* monoclinic Co1 Ir1 La2 O6(111) surface (space group P21/c): r²SCAN surface energy 1.37 J/m2
* cubic Pt1 Ti2(210) surface (space group Fd-3m): r²SCAN surface energy 2.28 J/m2
* monoclinic Bi2 Mg1 Mn1 O6(001) surface (space group P21/c): r²SCAN (remark: may be polar) surface energy 1.14 J/m2
* nevskite (BiSe) (space group P-3m1), (0001) surface: r²SCAN+rVV10 surface energy 0.15 J/m2
* orthorhombic Dy1 S3 Sc1(101) surface (space group Pnma): r²SCAN surface energy 0.78 J/m2
* monoclinic Bi1 In1 O8 Ta2(21-1) surface (space group P2/c): r²SCAN+rVV10 surface energy 1.02 J/m2
* hexagonal Ba1 Li1 Sb1(10-13) surface (space group P63/mmc): r²SCAN+rVV10 (remark: perhaps lowered by a distortion) surface energy 0.71 J/m2
* BaZn3Al2 (space group Cmcm), (201) surface: r²SCAN+rVV10 surface energy 0.94 J/m2
* monoclinic Br2 Cl1 I1 Nb1(20-3) surface (space group C2/m): r²SCAN+rVV10 surface energy 0.14 J/m2
* hexagonal Fe3 Ge2 In1(11-21) surface (space group P6/mmm): r²SCAN surface energy 1.45 J/m2
* trigonal ZnTiN2 (zinc titanium nitride) (space group P3m1), (10-12) surface: r²SCAN surface energy 1.40 J/m2
* cubic Ba1 In1 O6 Sb1 Sr1(211) surface (space group F-43m): r²SCAN surface energy 1.46 J/m2
* Zr2TaC (space group R-3m), (10-17) surface: r²SCAN surface energy 1.71 J/m2
* YFe4Al (space group F-43m), (311) surface: r²SCAN surface energy 1.68 J/m2
* trigonal C1 Ca1 La2(0001) surface (space group P-3m1): r²SCAN surface energy 0.50 J/m2
* orthorhombic Ga2 O6 Sr3(510) surface (space group Cmc21): r²SCAN surface energy 1.02 J/m2
* orthorhombic Pd1 Sc1 Si1(100) surface (space group Pnma): r²SCAN surface energy 1.73 J/m2
* cubic Ta1 V3(100) surface (space group Fm-3m): r²SCAN surface energy 2.46 J/m2
* monoclinic C4 Ta1 Ti4(31-2) surface (space group C2/m): r²SCAN surface energy 2.00 J/m2
* rhombohedral MgHfO3 (magnesium hafnate) (space group R3c), (10-14) surface: r²SCAN (remark: may be polar) surface energy 1.92 J/m2
* tetragonal La2 Pb1 Te4(112) surface (space group I-42d): r²SCAN+rVV10 surface energy 0.53 J/m2
* tetragonal Au1 Ca2 F8 La1(101) surface (space group I4/mmm): r²SCAN surface energy 0.50 J/m2
* orthorhombic CClF3 (R-13) (space group Cmc21), (111) surface: r²SCAN+rVV10 surface energy 0.09 J/m2
* AgCd2InS4 (space group Pmn21), (100) surface: r²SCAN surface energy 0.43 J/m2